Calculated properties

When the reaction O-H* + Hf(NMe2)4 → O-Hf(NMe2)3* + HNMe2 (Hf(NMe2)4 = tetrakis(dimethylamido)hafnium) at a full inhibitor layer of bis(dimethylamino)dimethylsilane (bound by SiMe2(NMe2)2 + H* → SiC4H12N* + C2H7N; 2.1 per nm²), less one molecule per cell, on amorphous SiO2 with 4.1 OH/nm² (1.45 nm² cell, gas at 10 Pa) is calculated with transition-state theory on optB88-vdW//r2SCAN+rVV10 (remark: not checked against measurements; one patch of a glass that a learned potential made; the reference layer relaxed to a lower form; the slab has a lower form; with estimated vibrations), the Arrhenius activation energy of the gaseous product's desorption step, 250 °C is 0.56 eV and the log10 k_des (k_des in s⁻¹) for the gaseous product at 250 °C is 11.4.
We ran transition-state theory on optB88-vdW//r2SCAN+rVV10 on the reaction O-H* + SiMe3(NMe2) → O-SiMe3* + HNMe2 (SiMe3(NMe2) = (dimethylamino)trimethylsilane) on monoclinic ZrO2(-111), hydroxylated (4.5 bridging OH per nm²) (1.33 nm² cell, gas at 10 Pa) (remark: not checked against measurements) and found that its Arrhenius activation energy of the gaseous product's desorption step, 250 °C is 0.42 eV and its log10 k_des (k_des in s⁻¹) for the gaseous product at 250 °C is 12.0.
When the reaction Mo(cht)(CO)3 → Mo(cht)(CO)2* + CO (Mo(cht)(CO)3 = tricarbonyl(cycloheptatriene)molybdenum) at a full inhibitor layer of butanal (bound by butanal → C4H8O*; 0.9 per nm²) on amorphous Si3N4 with surface densities of 4.3 NH2 and 4.3 NH per nm² (1.16 nm² cell, gas at 10 Pa) is calculated with transition-state theory on rev-vdW-DF2//r2SCAN+rVV10 (remark: not checked against measurements; its edge-sharing tetrahedra may be unusually reactive; one patch of a glass that a learned potential made; the slab has a lower form; with estimated vibrations), the Arrhenius activation energy of the gaseous product's desorption step, 250 °C is 0.12 eV and the log10 k_des (k_des in s⁻¹) for the gaseous product at 250 °C is 12.5.
When the reaction Mo(NMe2)3* + H2 → MoH(NMe2)2* + HNMe2 on amorphous Al2O3 surface with 7.2 OH groups per nm² after tetrakis(dimethylamido)molybdenum reacts with O-H* to form O-Mo(NMe2)3* and release dimethylamine (1.11 nm² cell, gas at 10 Pa) is calculated with transition-state theory on ωB97M-V//r2SCAN+rVV10 (remark: not checked against measurements; one patch of a glass that a learned potential made; the path was followed in a higher electronic state; the precursor's own reaction is doubtful; the slab has a lower form), the Arrhenius activation energy of the gaseous product's desorption step, 250 °C is 1.45 eV and the log10 k_des (k_des in s⁻¹) for the gaseous product at 250 °C is 4.4.
We ran transition-state theory on r2SCAN+rVV10 on the reaction O-H* + Hf(NO3)4 → O-Hf(NO3)3* + HNO3 on Cu2O(100) surface bearing 5.6 bridging OH groups per nm², representing the native oxide of copper (1.43 nm² cell, gas at 10 Pa) (remark: not checked against measurements) and found that its Arrhenius activation energy of the gaseous product's desorption step, 250 °C is 0.59 eV, its log10(A_des / s⁻¹) for the gaseous product at 250 °C is 18.2 and its log10 k_des (k_des in s⁻¹) for the gaseous product at 250 °C is 12.5.
When the reaction [C6H6N]* + Mo(PhEt)2 → [C6H6N]Mo(PhEt)* + PhEt (Mo(PhEt)2 = bis(ethylbenzene)molybdenum) at a full inhibitor layer of aniline (bound by aniline → C6H6N* + ½ H2; 4.5 per nm²), less one molecule per cell, on clean (100)-oriented TiN surface (1.78 nm² cell, gas at 10 Pa) is calculated with transition-state theory on optB88-vdW//r2SCAN+rVV10 (remark: not checked against measurements; with estimated vibrations), the Arrhenius activation energy of the gaseous product's desorption step, 250 °C is 0.85 eV and the log10 k_des (k_des in s⁻¹) for the gaseous product at 250 °C is 7.9.
We ran transition-state theory on rev-vdW-DF2//r2SCAN+rVV10 on the reaction O-H* + Ru(EtCp)(dmpd) → O-Ru(EtCp)* + Hdmpd (Ru(EtCp)(dmpd) = (2,4-dimethylpentadienyl)(ethylcyclopentadienyl)ruthenium) on amorphous HfO2 with 6.7 OH/nm² (1.19 nm² cell, gas at 10 Pa) (remark: not checked against measurements; one patch of a glass that a learned potential made) and found that its Arrhenius activation energy of the gaseous product's desorption step, 250 °C is 1.01 eV and its log10 k_des (k_des in s⁻¹) for the gaseous product at 250 °C is 10.3.
We ran transition-state theory on optB88-vdW//r2SCAN+rVV10 on the reaction O-H* + Ru(EtCp)2 → O-Ru(EtCp)* + EtCpH (Ru(EtCp)2 = bis(ethylcyclopentadienyl)ruthenium) on amorphous MoO3, OH coverage 4.1 nm⁻² (native MoOx model) (1.46 nm² cell, gas at 10 Pa) (remark: not checked against measurements; one patch of a glass that a learned potential made) and found that its Arrhenius activation energy of the gaseous product's desorption step, 250 °C is 1.12 eV and its log10 k_des (k_des in s⁻¹) for the gaseous product at 250 °C is 7.9.
We ran transition-state theory on rev-vdW-DF2//r2SCAN+rVV10 on the reaction MoO2Cl* + H2 → MoHO2* + HCl on amorphous WO3 with 4.1 OH per nm² (a model of tungsten's native oxide), carrying the product of O-H* + MoO2Cl2 → O-MoO2Cl* + HCl (1.46 nm² cell, gas at 10 Pa) (remark: not checked against measurements; one patch of a glass that a learned potential made; the precursor's own reaction is doubtful) and found that its Arrhenius activation energy of the gaseous product's desorption step, 250 °C is 0.18 eV and its log10 k_des (k_des in s⁻¹) for the gaseous product at 250 °C is 12.8.
When the reaction N-H* + HfCl4 → N-HfCl3* + HCl on AlN(0001) slab in which three of every four top aluminum atoms carry NH2 and the fourth carries NH3 (1.00 nm² cell, gas at 10 Pa) is calculated with transition-state theory on rev-vdW-DF2//r2SCAN+rVV10 (remark: not checked against measurements; the polar slab has an unscreened field), the Arrhenius activation energy of the gaseous product's desorption step, 250 °C is 0.34 eV and the log10 k_des (k_des in s⁻¹) for the gaseous product at 250 °C is 11.5.
When the reaction O-H* + Hf(NMe2)4 → O-Hf(NMe2)3* + HNMe2 (Hf(NMe2)4 = tetrakis(dimethylamido)hafnium) at a full inhibitor layer of aniline (bound by aniline + OH* → C6H6N* + H2O; 2.7 per nm²), less one molecule per cell, on amorphous TiO2 with 4.1 OH/nm² (1.46 nm² cell, gas at 10 Pa) is calculated with transition-state theory on r2SCAN+rVV10 (remark: not checked against measurements; one patch of a glass that a learned potential made; the separated products may be too high; with estimated vibrations), the Arrhenius activation energy of the gaseous product's desorption step, 250 °C is 1.17 eV, the log10(A_des / s⁻¹) for the gaseous product at 250 °C is 18.0 and the log10 k_des (k_des in s⁻¹) for the gaseous product at 250 °C is 6.8.
When the reaction [C6H6N]* + HfCl4 → Cl* + [C6H6N]HfCl3 at a full inhibitor layer of aniline (bound by aniline → C6H6N* + ½ H2; 4.3 per nm²), less one molecule per cell, on clean (110)-oriented NiAl surface (0.92 nm² cell, gas at 10 Pa) is calculated with transition-state theory on rev-vdW-DF2//r2SCAN+rVV10 (remark: not checked against measurements; with estimated vibrations), the Arrhenius activation energy of the gaseous product's desorption step, 250 °C is 0.90 eV and the log10 k_des (k_des in s⁻¹) for the gaseous product at 250 °C is 9.2.
When the reaction O-H* + Hf(OtBu)4 → O-Hf(OtBu)3* + tBuOH (Hf(OtBu)4 = tetrakis(tert-butoxo)hafnium) on amorphous Ta2O5 with 4.7 OH/nm² (1.27 nm² cell, gas at 10 Pa) is calculated with transition-state theory on rev-vdW-DF2//r2SCAN+rVV10 (remark: not checked against measurements; one patch of a glass that a learned potential made; the slab has a lower form), the Arrhenius activation energy of the gaseous product's desorption step, 250 °C is 0.74 eV and the log10 k_des (k_des in s⁻¹) for the gaseous product at 250 °C is 12.0.
When the reaction O-H* + MoCl5 → O-MoCl4* + HCl on OH-functionalized 4H-SiC(0001) with one group on each top-layer Si atom (0.98 nm² cell, gas at 10 Pa) is calculated with transition-state theory on HSE06-D3(BJ)//r2SCAN+rVV10 (remark: not checked against measurements; on the hexagonally stacked one of this polytype's two terraces), the Arrhenius activation energy of the gaseous product's desorption step, 250 °C is 0.25 eV and the log10 k_des (k_des in s⁻¹) for the gaseous product at 250 °C is 11.9.
We ran transition-state theory on r2SCAN+rVV10 on the reaction C6H9* + H2 → hexyne + H* at a full inhibitor layer of 3-hexyne (bound by hexyne → C6H9* + ½ H2; 2.7 per nm²) on bare Cu(111) surface (1.48 nm² cell, gas at 10 Pa) (remark: this method missed its lab check on layers' densities and losses) and found that its Arrhenius activation energy of the gaseous product's desorption step, 250 °C is 1.70 eV, its log10(A_des / s⁻¹) for the gaseous product at 250 °C is 19.1 and its log10 k_des (k_des in s⁻¹) for the gaseous product at 250 °C is 2.7.
When the reaction Ru(tmm)(CO)3 → C7H5O3Ru* + H* (by C-H scission, and then H2O leaves to the gas; Ru(tmm)(CO)3 = tricarbonyl(trimethylenemethane)ruthenium) at a full inhibitor layer of acetylacetone (enol) (bound by Hacac + OH* → C5H7O2* + H2O; 2.8 per nm²), less one molecule per cell, on OH-covered wurtzite CoO(0001) (5.7 bridging OH/nm²) as a model for the native oxide on Co (1.40 nm² cell, gas at 10 Pa) is calculated with transition-state theory on r2SCAN+rVV10 (remark: not checked against measurements; other bonds change too; with estimated vibrations), the Arrhenius activation energy of the gaseous product's desorption step, 250 °C is 0.82 eV, the log10(A_des / s⁻¹) for the gaseous product at 250 °C is 16.8 and the log10 k_des (k_des in s⁻¹) for the gaseous product at 250 °C is 8.9.